DFT results

sodium cadmium indium sulfide NaCd₂InS₄ [Amm2] by LDA (remark: doubtful: it includes the strain energy of another functional's geometry) -> energy difference ΔE with respect to the I4̄2m ordered configuration 75.60 meV atom⁻¹
AlGaP2Te4Se4 [P1], -0.5% uniaxial strain along [100] by r²SCAN -> strain energy E_s 0.100 meV atom⁻¹, stress along the uniaxial loading direction (positive for tension) -0.214 GPa
Mn2NiMoO6 [R3] by EV93 (remark: doubtful) -> total magnetic moment per atom 0.74 μB/atom
magnesium lithium lead sulfide MgLi₂PbS₄ [I4̄2m] by DD-r2SCANH -> calculated minimum direct energy gap 2.688 eV
scandium carbide Sc₃C₂ [R3̄m] by r²SCAN -> atomic volume 16.9 Å3/atom
InAl5NSb5 [P3m1] by r²SCAN -> atomic volume 27.1 Å3/atom
SrClI [C2/m], constrained to the CaClI lattice by LDA -> calculated energy gap 3.72 eV
Zr₃RuZn₂ intermetallic [I4/mmm], I4/mmm ordering, 56% unlike pairs by HSE06 (remark: doubtful: the average over energy may be far from the value at the Fermi level itself, and can even change the other way) -> density of electronic states g(E) within roughly 0.4 eV on either side of the Fermi level 0.344 states/eV per atom